DFT results

Formula	Space group	System	Theory	Remark	Result
3C-silicon carbide	-	C<sub>Si</sub>–N<sub>C</sub> pair, 3C polytype, charge 0, spin 1/2, about C3v symmetry, nucleus: C with 4 Si at 1.87 to 1.89 Å, 3.55 Å from the atom with the most spin, mean of 3 alike	PBEsol on HSE06 geometries	-	isotropic ¹³C hyperfine coupling constant 15.3 MHz; dipolar part of the ¹³C hyperfine interaction, (A∥ − A<sub>iso</sub>)/2 0.13 MHz; Voronoi spin population of the atom 0.002 electrons
clean monoclinic ZrO<sub>2</sub>(001) surface	-	etch step *Zr + *OH + HCl(g) → *Zr-Cl + H2O(g) (HCl turning OH into H2O; once the site has reacted with 1 HCl), cell area 1.07 nm²	RPBE//r2SCAN+rVV10	not checked against measurements; a lower path may exist; the reference surface relaxed to a lower form; the surface is metastable, as it has a lower form	E<sub>a</sub> from an intermediate 0.46 eV; energy of the transition state with respect to the infinitely separated reactants 0.22 eV; E<sub>a</sub>,rev (from an intermediate) 0.39 eV
zinc-blende SiGe	-	Ag<sub>Si</sub>, chemically ordered alloy, net charge -1, total spin 1, point group approx. C3v	hybrid DFT (HSE06)	the ground state is unsure	sum of Ag atomic spin populations 0.29 electrons; sum of Ge atomic spin populations 1.20 electrons; sum of Si atomic spin populations 0.51 electrons
reaction AlH(CH3)2* → AlH(CH3)* + CH3* on Al-terminated γ-TiAl(110) precovered with 17.5 F per nm²	-	supercell area of 1.37 nm²	r2SCAN+rVV10//rev-vdW-DF2	this method puts whole depositions too far uphill; the surface itself rearranges; an adsorbed state may be short-lived; it may split as it lands; the layer rearranges into a lower form than its reference; the layer has a lower arrangement that the search missed; the search may have missed a lower arrangement of the layer; may include a further rebuilding of the surface; the slab's lower magnetic state isn't used	reaction energy for separately adsorbed reactants and products -0.57 eV
amorphous mixed oxide of indium, gallium and zinc in the atomic proportions 4:2:3	-	Zn atom (bonded to 4 O; 2.55 Å from the defect) at an O vacancy with one H 3.4 Å away (charge -1; as H on metal; the missing O was bonded to 1 In, 1 Ga and 2 Zn; the metals nearest to the vacant site are In at 1.4 Å, In at 2.1 Å, In at 2.1 Å, Zn at 3.0 Å and Ga at 3.4 Å)	DFT (r2SCAN)	not checked against measurements; a learned potential made the glass; metals trap two of the electrons, and in HSE06 such forms are almost never as stable as charge +1; without the cell's charged background, about 0.2 eV higher per unit of positive charge; with the core hole its sign may differ	Zn 1s binding energy shift without final-state effects, relative to the Zn average in the defect-free film 0.45 eV; ΔE<sub>B</sub>(Zn 1s, initial state) with respect to the same site in the defect-free cell 0.06 eV
amorphous In-Ga oxide (In:Ga = 1:2)	-	O atom (bonded to 1 In and 2 Ga; 2.86 Å from the defect) at interstitial H (charge -1; as a hydroxyl; nearest metals Ga at 2.4 Å, Ga at 2.5 Å, Ga at 2.8 Å, In at 2.9 Å and In at 3.2 Å)	LAK on r2SCAN geometries	such values missed their lab check; a learned potential made the glass; metals trap two of the electrons, and in HSE06 such forms are almost never as stable as charge +1; includes a lasting rearrangement of the glass	¹⁷O quadrupolar coupling constant C_Q 4.99 MHz
the reactant complex of the gas-phase ligand exchange Mo((CH3)3CN)2(N(CH3)2)2 + Al(CH3)3 → Mo((CH3)3CN)2(N(CH3)2)(CH3) + Al(N(CH3)2)(CH3)2	-	singlet	ωB97X-D3(BJ)	-	Al-N bond distance (bond that forms during the reaction) 2.04 Å; bond order (Mayer) of the Al–N bond formed on going from reactants to products 0.41
cleavage of the silicon–bromine bond by aqueous F⁻ on a halogen-etched silicon surface modeled as a Si(SiH<sub>3</sub>)<sub>3</sub>–Br cluster	-	no extra explicit waters, [etchant] = 1 mol/L, direct path with no adduct formed	ωB97M-V/SMD//B3LYP-D4	this method missed its lab check; no saddle was found, so a constrained structure stands in for it; with so few waters the separated reactants lie too high, so the etchant seems too reactive	electronic energy of the transition state relative to the separated reactants (Si-F forms and Si-Br breaks) -6.3 kJ/mol
Al(111) clean surface	-	reaction W(CO)6 → W(CO)5* + CO* (dissociative adsorption), 1.10 nm² supercell	r2SCAN+rVV10	this method missed its lab check on barriers	transition-state energy relative to the adsorbed state 0.22 eV; E<sub>TS</sub> − E(separated reactants) -0.14 eV; activation energy of the reverse reaction 0.05 eV; overall energy barrier (largest rise from any state to a later one) 0.22 eV
hexagonal MoP (molybdenum phosphide)	#187	free-standing (0001) slab, 3.02 nm thick,, 19 atomic layers thick, Mo-terminated top and bottom, top side covered with 5.5 ordered H adatoms per nm²	DFT (r2SCAN)	-	vertical distance of hydrogen above the slab's uppermost atom 0.75 Å; shortest H–Mo adsorbate–substrate distance 2.02 Å
one H<sub>2</sub>S molecule on free-standing monolayer h-BN with a 13-atom hole (the three rings about one B) whose 9 rim atoms each carry one H	-	in the physisorbed state	r2SCAN+rVV10	-	longest S–H bond, molecule 1.343 Å; maximum displacement magnitude u<sub>max</sub> among sheet atoms 0.41 Å; total spin magnetic moment 0.00 μB
α-cristobalite SiO<sub>2</sub>(101) with 4.9 single silanols per nm² after addition of 0.6 HF per nm²	-	recoil ejection of F from the surface, F knocked outward at 0° to the surface normal, starting 1.62 Å below the highest atom, 1 F-Si bond to the substrate, 1.63 nm² supercell at 0 K	r2SCAN molecular dynamics	not checked against measurements	minimum recoil kinetic energy needed to escape the surface 8.45 eV; threshold recoil energy as a multiple of the removal energy without relaxation 1.18
otherwise Cl-passivated Ge(001)-2×1 surface	-	reaction SnCl2(g) → SnCl2* (addition to dangling bonds; the Sn atom bridges the two sites) at the two atoms of one dimer (bare Ge and bare Ge), 2.56 nm² supercell	r2SCAN+rVV10	one of the step's bonds has already formed	ΔE<sub>ZPE</sub> of adsorption, prior to reaction 0.03 eV
CH<sub>2</sub>OH on the Ru(0001) surface at a 2,3-dimethyl-1,3-butadiene precoverage of 1.3 molecules nm⁻²	-	1.59 nm² cell, dmbd: 2,3-dimethylbutadiene	RPBE//rev-vdW-DF2	the same calculation in rev-vdW-DF2 missed its lab check on clean surfaces	reaction energy to form it from the gases CH<sub>4</sub>, H<sub>2</sub>O and H<sub>2</sub> 1.87 eV
SiH<sub>3</sub>-GeH<sub>3</sub> + NH<sub>4</sub>⁺/F⁻ (aqueous Si–Ge cleavage, SiGe cluster model)	-	3 additional explicit water molecules, 1 M preassociated etchant, associative pathway	ωB97M-V/C-PCM//B3LYP-D4	this method missed its lab check; the change with temperature is unreliable; ωB97M-V's barriers for Ge and SiGe are far above those from measured etch rates	lg(k/s⁻¹) per bond from Eyring theory at 80 °C and c(preassociated etchant) = 1 mol/L 1.6
amorphous mixed oxide of indium, gallium and zinc in the atomic proportions 2:1:2	-	O atom (bonded to 3 In; 3.69 Å from the defect) at interstitial H (charge +1; as a hydroxyl; nearest metals In at 2.6 Å, Zn at 2.7 Å, In at 2.7 Å, Ga at 2.7 Å and In at 3.0 Å)	DFT (r2SCAN)	such values missed their lab check; a learned potential made the glass	¹⁷O quadrupolar coupling constant C_Q 4.38 MHz; η<sub>Q</sub> 0.34
Si<sub>2</sub>N<sub>2</sub>O (disilicon dinitride oxide)	-	Si knock-on, sinoite structure, c < b < a, PKA bonded to 3 N and 1 O, 200-atom cell, 0 K, launched about 3° off one of its bond axes, towards that neighbour, 3° from the nearest bond direction, 97° from c, impact parameter 0.1 Å to the O atom 1.6 Å ahead, single trajectory at E<sub>PKA</sub> = 32.6 eV	DFT (r2SCAN)	not checked against measurements	trajectory's peak potential energy above that of the defect-free crystal 25.22 eV
GaAs (gallium arsenide)	-	Mo<sub>i</sub>, most stable configuration on the diffusion path	DFT (r2SCAN)	this method missed its lab check	isotropic elastic dipole in charge state 0 (positive for lattice expansion) 3.6 eV
reaction Al(EtCp)Cl2* → Al(EtCp)Cl* + Cl* on Al/Ir-terminated IrAl(110)	-	-	harmonic transition-state theory on r2SCAN+rVV10//rev-vdW-DF2	the same calculation in rev-vdW-DF2 missed its lab check on barriers; an adsorbate's ring lies on the surface, and has nearly left its metal	log10 of the forward rate constant in s⁻¹ at 200 °C 8.2; log10 of the forward rate constant in s⁻¹ at 300 °C 9.0; log10 of the forward rate constant in s⁻¹ at 400 °C 9.6; log10 of the backward rate constant in site⁻¹ s⁻¹ at 300 °C and unit coverages 8.7
bare monoclinic HfO2(001)	-	ordered monolayer of the thiol C6H5F9S (R-SH → RS* + H*, R = 1H,1H,2H,2H-perfluorohexyl, H* on a surface anion), 1.9 molecules per nm², 1 per cell	rev-vdW-DF2	not checked against measurements; the surface may rebuild to a lower form; includes a rearrangement of the surface	grafting energy per molecule from the vapour onto the ungrafted surface (favourable when negative) -2.23 eV; area-normalized reaction energy with respect to the uncoated substrate and the vapor (negative values favorable) -4.2 eV/nm²
initially bare Rh(100), after adsorbing 7.0 N per nm²	-	1.15 nm² cell	r2SCAN+rVV10	from a provisional projection; its electronic state is in doubt; r2SCAN+rVV10's magnetism here may be an artefact	arithmetic mean of the N-Rh ICOHP over added N atoms bonded to 4 Rh -3.71 eV; mean ICOBI per N–Rh bond, added N with 4 Rh neighbors 0.54
rs-GaN with 4.17 cation% Li and 8.33 cation% Si	-	cell and ions relaxed to zero stress, single Ga<sub>42</sub>Si<sub>4</sub>Li<sub>2</sub>N<sub>48</sub> SQS cell	DFT-LDA	the same calculation in HSE06 missed its lab check	calculated energy gap (counting any defect levels) 0.6 eV
hydroxylated wz-ZnO(0001) (5.6 μ-OH nm⁻²)	-	surface Zn atom (bonded to 3 O, and to O of the adsorbate; 1.3 Å below the adsorbate-free surface's top heavy atom; one of 2 alike) beside the adsorbed product of the step OH* + tBuOH → OtBu* + H2O, 0.92 nm⁻² coverage	HSE06 ΔSCF on r2SCAN+rVV10 geometries	the slab has an unscreened polarization field; the slab's own field lowers the top's lines by roughly 0.2 eV against the substrate's; the product may have lower forms	Zn 2p3/2 CLS relative to the substrate component 0.31 eV
InAlP<sub>2</sub>:Si (P-4m2, [Si] = 6.8×10²⁰ cm⁻³, 6.25% of Al sites)	-	ordered alloy, periodically repeated neutral dopants, lattice constants fixed at the undoped r2SCAN values, no SOC	TASK on r2SCAN geometries	not checked against measurements	conduction valley energy at k = 0.21·Z (from Γ) relative to the CBM in the undoped host 0.108 eV; change on doping in the energy of the conduction valley at 0.21 of the way from Γ to Z relative to the band edge -0.038 eV; energy of the R conduction valley above the CBM, undoped host 0.103 eV; change upon doping in the energy offset of the R conduction valley from the CBM -0.001 eV